Computed values

Li$_5$InO$_4$ [P2/m] was studied in DFT-r2SCAN, where its mean electron effective mass equals 0.52 electron masses.
Within r²SCAN+rVV10, ZrRuIrAl [F-43m] (remark: doubtful: the gap is so narrow that the bands may be inverted) is found to have a mean electron effective mass of 0.11 electron masses.
Within DFT-PBEsol, LiTaIrGa [F-43m] is found to have a mean electron effective mass of 0.36 electron masses.
Within DFT-r2SCAN, Ba$_3$SrGe$_2$S$_8$ [Pm] (remark: doubtful) is found to have a mean electron effective mass of 0.74 electron masses.